Within r2SCAN, Ga3IrSc4 (P4/mmm) (remark: elastically unstable) is found to have an elastic stiffness C11 of 106 GPa, an elastic stiffness C12 of 112 GPa, an elastic stiffness C13 of 83.5 GPa, an elastic stiffness C33 of 120 GPa, an elastic stiffness C44 of 76.8 GPa and an elastic stiffness C66 of 76.7 GPa. CoSr2RaO5 (I4/mcm) was studied in r2SCAN+U, where its closest Co–O contact distance equals 1.79 Å, its closest Sr–O contact distance equals 2.50 Å and its closest Ra–O contact distance equals 2.85 Å. TiGeSe (P4/nmm) was studied in r2SCAN, where its mean imaginary dielectric constant ε₂ due to interband transitions at wavelengths of 800 to 2500 nm equals 13. AuRb2I (R-3m) was studied in r2SCAN+rVV10 shifted to the HSE06 gap, where its ordinary-ray index of refraction at a wavelength of 589 nm equals 2.01 and its c-axis refractive index at 589 nm equals 1.99. CaRhAu (Imma) was studied in r2SCAN, where its elastic stiffness C11 equals 189 GPa, its elastic stiffness C12 equals 76.9 GPa, its elastic stiffness C13 equals 94.7 GPa, its elastic stiffness C22 equals 150 GPa, its elastic stiffness C23 equals 102 GPa and its elastic stiffness C33 equals 160 GPa. Within r2SCAN, Y2Pd3Al5 (Ibam) is found to have a mean net atomic charge of Y from Bader analysis of 1.67 e, a mean net atomic charge of Pd from Bader analysis of -2.68 e and a mean net atomic charge of Al from Bader analysis of 0.94 e. HfAgAuIn (F-43m) was studied in r2SCAN, where its per-atom electron population of the occupied In(5s) states equals 1.2, its occupied In 5s band center relative to the Fermi level equals -7.10 eV, its per-atom electron population of the occupied In(5p) states equals 2.7 and its occupied In 5p band center relative to the Fermi level equals -3.88 eV. Within r2SCAN, Rh7La3P4 (C2/m) is found to have a DOS at EF of 0.64 per eV per atom. Zn11AgSr (C2/m) was studied in r2SCAN, where its unscreened free-carrier plasma energy ħω_p equals 6.03 eV, its minimum Drude plasma frequency over polarization directions equals 5.10 eV, its lowest plasmon frequency equals 11.34 eV, its −Re(ε)/Im(ε) at a wavelength of 633 nm equals 0.67, its total solar absorptance of an opaque surface equals 23 % and its light transmittance τv of a 10 nm layer equals 15 %. Within r2SCAN, VTa2Si2 (P4/mbm) is found to have a compression modulus of 212 GPa. Pd5Ba (P6/mmm) was studied in r2SCAN, where its σ_abs/V for a small spherical nanoparticle in water at λ = 400–700 nm equals 18 μm²/μm³ and its σ_abs/V for a small spherical nanoparticle in water at λ = 700–1350 nm equals 5.0 μm²/μm³. Bi2Rh2Ba (I4/mmm) was studied in r2SCAN+rVV10, where its D(EF) with spin-orbit interaction equals 1.03 per eV per atom. SnPd4Mg3 (I4/mmm) was studied in r2SCAN, where its ε2^inter(3 eV) equals 8.4 and its ε2^inter(5 eV) equals 5.0. Within r2SCAN, NbHf2C3 (Pnma) is found to have a ρλ figure of merit along the worst transport axis of 19.6 ×10⁻¹⁶ Ω m². Within r2SCAN+U shifted to the HSE06 gap, NbZr3Cr4F24 (Pm) is found to have a refractive index n along [010] at λ = 589 nm of 1.48, a refractive index for 589 nm light polarised at an angle of 35° to the a-axis of 1.51 and a refractive index at 589 nm at 35° to the c axis of 1.53. Within r2SCAN+U, CrAlO3 (R-3) is found to have a per-atom electron population of the occupied Cr(3d) states of 4.1, an occupied Cr 3d band center relative to the valence band maximum of -1.97 eV, a per-atom electron population of the occupied Al(3p) states of 0.6, an occupied Al 3p band center relative to the valence band maximum of -4.60 eV, a per-atom electron population of the occupied O(2p) states of 5.1 and an occupied O 2p band center relative to the valence band maximum of -3.44 eV.